Computed values

- Sr2NbSnO6 in P4/mmm: MACE-MPA-0 (machine-learned potential) isotropic shear modulus μ (Hill approximation) 70.48 GPa, Hill Young's modulus EH 179.2 GPa, C11 260.7 GPa, C12 61.09 GPa, C13 66.97 GPa, C33 262.2 GPa
- Fe2CoPd in #123, in the Fe2CoNi lattice: revTPSS mean density of states in a window of roughly ±0.2 eV centred on EF 0.955 states/eV per atom, Fermi-surface average of vF 2.921 10⁵ m/s, spin polarisation of the electronic states near the Fermi level -75.57 %, maximum local spin moment 2.707 Bohr magnetons
- Sn2GeSi2 in #160: SevenNet-0 (machine-learned potential) V/N 26.9 Å3/atom
- Ca4CSeI2 in #12: DFT-r2SCAN calculated bandgap 1.14 eV
- MgZn3O4 in #9: DFT-PBE E_f -1.75 eV per atom
- BaN2 in #15, -3.6% strain along [100], no Poisson relaxation: DFT-r2SCAN mean density of states in a window of roughly ±0.2 eV centred on EF 0.471 states/eV per atom, energy relative to the unstrained structure 7.101 meV atom⁻¹, σ_uniaxial (tensile > 0) -3.583 GPa
- GaAlN2 in #160: PBE+D3(BJ) E_f -1.01 eV per atom
- PtPd2NiSi4 in Pm: SevenNet-0 (machine-learned potential) (remark: without LO-TO splitting) highest optical phonon frequency at Γ 341 cm^-1
- Sc5In2N7 in I4/mmm: DFT-PBE (remark: doubtful: the gap is so narrow that the bands may be inverted) effective mass of electrons 0.25 m₀
- AlCNi3 in #221, +4.5% [110] uniaxial strain: DFT (LDA) mean density of states in a window of roughly ±0.2 eV centred on EF 0.433 states/eV per atom
- Rb2MgC2O6 in #166: MACE-MPA-0 (machine-learned potential) isotropic shear modulus μ (Hill approximation) 24.26 GPa, Hill Young's modulus EH 63.01 GPa, νH 0.298, longitudinal wave velocity of the polycrystalline aggregate 4.975 km/s, transverse wave speed cT in a polycrystalline solid 2.666 km/s, ΘD (elastic) 368.3 K
- CoCu2 in #164: MACE-MPA-0 (machine-learned potential) isotropic shear modulus μ (Hill approximation) 66.21 GPa, Hill Young's modulus EH 173.1 GPa, C11 270.6 GPa, C12 117.3 GPa, C13 75.56 GPa, C33 270.8 GPa